atomic Cl adsorbate on the Si termination of NiSi₂(111) after preadsorption of I to an areal density of 6.1 atoms/nm², A = 1.15 nm² by rev-vdW-DF2 -> shortest interfacial Cl–Si bond, adsorbate Cl to surface Si 2.07 Å